compound	symmetry	system	experiment	method	remark	electron affinity [eV]
(100) LiAsO₃ surface	No. 15	outermost layer a half-occupied layer of Li, subsurface O, from the bulk band edges	-	DFT-HSE06	-	2.41
(010) marcasite FeTe₂ surface	-	outermost layer Te, subsurface Fe, from the bulk band edges	-	DFT-r2SCAN	-	4.30
K₂(H₆TeO₆)(SeO₄)	No. 15	(101̄) slab, outermost layer K, subsurface H, from the bulk band edges	-	DFT-r2SCAN	-	1.99
(101̄) simmonsite Na₂LiAlF₆ surface	-	outermost layer F, subsurface F, from the bulk band edges	-	DFT-HSE06	-	0.52
(100) Al₃O₃N surface	No. 62	outermost layer a half-occupied layer of Al₂O₂, subsurface AlON, from the bulk band edges	-	DFT-HSE06	-	0.66
indium oxide InO	No. 139	(100) slab, outermost layer InO, subsurface InO, from the bulk band edges	-	DFT-HSE06	-	3.60
(101̄) Sr₆Te₃SeS₂ surface	No. 12	outermost layer Sr₆Te₃SeS₂, subsurface Sr₆Te₃SeS₂, from the bulk band edges	-	DFT-HSE06	-	2.21
(100) Bi₂AsS₂ surface	No. 12	outermost layer Bi, subsurface S and As, from the bulk band edges	-	DFT-HSE06	-	4.34
Ba2Cu2ThS5	C2/m	(10-1) surface, ending in half a plane of Cu over S and S, from the bulk band edges	-	DFT-HSE06	-	3.71
(010) Cu₂Fe₂Ge₄O₁₃ surface	No. 11	outermost layer a half-occupied layer of Cu, subsurface Fe, 4 O, Ge₄O₅, 4 O, Fe, 2 Cu and Fe, from the bulk band edges	-	DFT-HSE06	-	4.90
Cu2WO4	P-1	(010) surface, ending in half a plane of O over half a plane of O and CuW, from the bulk band edges	-	DFT-HSE06	-	4.42
(101̄0) hexagonal La₂O₃ surface	No. 164	outermost layer a half-occupied layer of O, subsurface LaO, from the bulk band edges	La2O3 (P-3m1): electron affinity 1.9 eV	DFT-HSE06	-	0.27
Ca5(BO3)3F	Cm	(11-1) surface, ending in Ca2OF over O, from the bulk band edges	-	DFT-r2SCAN	-	0.31
ZrTiO4	P2/c	(010) surface, ending in 2 O over Zr, from the bulk band edges	-	DFT-r2SCAN	-	4.69
MgHfO3	R3c	(11-20) surface, ending in half a plane of O over O, half a plane of O and Mg2Hf2, from the bulk band edges	-	DFT-r2SCAN	-	1.61
potassium silver fluoride KAgF₄	No. 140	(001) slab, outermost layer a half-occupied layer of Ag, subsurface 2 F, from the bulk band edges	-	DFT-r2SCAN	-	7.26
(112̄0) AgCSO₃F₃ surface	No. 148	outermost layer a half-occupied layer of Ag₂C₂S₂, subsurface F, from the bulk band edges	-	r²SCAN+rVV10	-	3.38
(010) ordered Sr₀.₇₅Ca₀.₂₅SnO₃ surface	No. 6	outermost layer O, subsurface O and 2 Sn, from the bulk band edges	-	DFT-HSE06	-	3.30
calcium tin oxide Ca₂SnO₄	No. 55	(010) slab, outermost layer O, subsurface Ca, from the bulk band edges	-	DFT-HSE06	-	1.45
gadolinium phosphide GdP₅	No. 11	(100) slab, outermost layer a half-occupied layer of Gd, subsurface 3 P, 2 P, 2 P, 3 P, 2 Gd and 3 P, from the bulk band edges	-	DFT-r2SCAN	-	4.03
tokyoite (Ba₂MnV₂O₈(OH))	-	(101̄) slab, outermost layer BaO₂, subsurface 2 V, from the bulk band edges	-	r²SCAN+U	-	4.60
CoC4N2H4Cl2	Cmmm	(010) surface, ending in 2 H over Cl, from the bulk band edges	-	r²SCAN+rVV10	-	4.07
(110) ordered AgGaTe₀.₅Se₁.₅ surface	No. 5	outermost layer Ag, subsurface Se, from the bulk band edges	-	DFT-HSE06	-	4.14
(010) Fe₂(SeO₄)₃ surface	No. 14	outermost layer O (out of Se₂O₃), subsurface 2 O, O, a half-occupied layer of Se, O, Se₂O₂ (out of Se₂O₃), O, 2 O, 2 Fe, O, 2 O, O, 2 Fe, 2 O, O, Se₂O₃, O, 2 O, O and 2 Se, from the bulk band edges	-	DFT-HSE06	-	7.20
strontium zinc oxide Sr₂ZnO₃	No. 62	(100) slab, outermost layer O, subsurface Sr, from the bulk band edges	-	DFT-r2SCAN	-	1.68
strontium thulium sulfide SrTm₂S₄	No. 62	(001) slab, outermost layer S, subsurface S and Sr, from the bulk band edges	-	DFT-HSE06	4f levels left out	3.64
calcium magnesium oxide Ca₂MgO₃	No. 164	(101̄2) slab, outermost layer Ca₂MgO₃, subsurface Ca₂MgO₃, from the bulk band edges	-	DFT-r2SCAN	-	-0.09
Ba2CaWN4	Fddd	(001) surface, ending in Ba over Ca, from the bulk band edges	-	DFT-HSE06	-	0.27
CaYAuTe3	P21/m	(100) surface, ending in Te over Au, from the bulk band edges	-	r²SCAN+rVV10	-	5.08
(110) C₆H₂Cl₄InN₂S₄ surface	No. 63	outermost layer Cl (out of N₂H₂Cl), subsurface 2 Cl (out of S₂Cl₂), In, 2 S (out of S₂Cl₂), N₂H₂ (out of N₂H₂Cl) and C₄Cl, from the bulk band edges	-	DFT-HSE06	-	6.08
Hf2NiRuSb2	I-42d	(001) surface, ending in Ni (out of NiRu) over Hf2Sb2, from the bulk band edges	-	DFT-HSE06	-	3.45
silver cadmium gallium selenide AgCd₂GaSe₄	No. 121	(110) slab, outermost layer Se, subsurface 2 Cd, from the bulk band edges	-	DFT-HSE06	-	4.72